Simulation summary

r²SCAN run on F1 Lu1 S1 [#194] finished: computed energy gap = 2.94 eV
DD-r2SCANH with spin-orbit coupling run on yttrium(III) chloride [#176] finished: computed energy gap = 6.56 eV
r²SCAN run on AlZrTe [P4/nmm] finished: computed energy gap = 0.00 eV
HSE06 run on B1 Cs1 O4 Ti1 [#44] finished: computed energy gap = 4.96 eV
HSE06 run on rubidium titanium fluoride (RbTiF5) [#51] finished: computed energy gap = 6.37 eV
r2SCAN+rVV10 run on SiS2 [P42/nmc] finished: computed energy gap = 1.90 eV
HSE06 run on NaBaBiCl6 [P312] finished: computed energy gap = 4.86 eV
HSE06 run on cesium nickel chromium iodide (CsNiCrI6) [#216] finished: computed energy gap = 0.00 eV
HSE06 with spin-orbit coupling run on Li3AlAs2 [Ibam] finished: computed energy gap = 1.65 eV
r2SCAN+rVV10 run on sodium copper sulfide (NaCu2S2) [#84] finished: computed energy gap = 0.00 eV
r²SCAN run on Rh-Pt compound RhPt [#123] finished: computed energy gap = 0.00 eV
rev-vdW-DF2 run on lithium protactinium nitride (LiPaN2) [#166] finished: computed energy gap = 1.60 eV
r²SCAN run on LiYPb [Pnma] finished: computed energy gap = 0.00 eV
r2SCAN+D4 run on C1 I1 Y1 [#12] finished: computed energy gap = 0.00 eV; vs measured: band gap = 0 eV (a metal, no gap)
r²SCAN run on actinium aluminum oxide (AcAlO3) [#221] finished: computed energy gap = 4.73 eV
HSE06+D3 run on KZnSb [P4/nmm] finished: computed energy gap = 0.00 eV